Computed values

* MnSb2Se4 (space group C2/m): r2SCAN+rVV10 heat of formation -0.5 eV atom⁻¹
* CeLiPO (space group P4/nmm): r²SCAN heat of formation -2.1 eV atom⁻¹
* LaB2C2 (space group I4/mcm): r²SCAN heat of formation -0.5 eV atom⁻¹
* Ni7Ir intermetallic (space group Fm-3m): r²SCAN heat of formation 0.0 eV atom⁻¹
* NaGaBr3 (sodium gallium bromide) (space group P21/m): r2SCAN+rVV10 heat of formation -1.3 eV atom⁻¹
* K2CdPu3O12 (potassium cadmium plutonium oxide) (space group P2/c): r²SCAN heat of formation -2.3 eV atom⁻¹
* WIrPt (space group Imm2): r²SCAN heat of formation -0.3 eV atom⁻¹
* CuMg30NiO32 (copper magnesium nickel oxide) (space group P4/mmm): r2SCAN+U heat of formation -2.9 eV atom⁻¹
* Ti5C3As2 (space group R-3m): r²SCAN heat of formation -1.0 eV atom⁻¹
* Eu2Ni2Br (space group P-6m2): r²SCAN heat of formation -0.8 eV atom⁻¹
* Tl2CeF6 (thallium cerium fluoride) (space group Immm): r²SCAN heat of formation -3.1 eV atom⁻¹
* Sc3CoSn intermetallic (space group P63/mmc): r²SCAN heat of formation -0.4 eV atom⁻¹
* ScSnF5 (space group C2/c): r²SCAN heat of formation -3.4 eV atom⁻¹
* HfZrFeCo intermetallic (space group F-43m): r²SCAN heat of formation -0.2 eV atom⁻¹
* AsN (arsenic mononitride) (space group Cm): r2SCAN+rVV10 heat of formation 0.0 eV atom⁻¹
* Ca2TiIr3Ge4 (calcium titanium iridium germanide) (space group P-4m2): r²SCAN heat of formation -0.7 eV atom⁻¹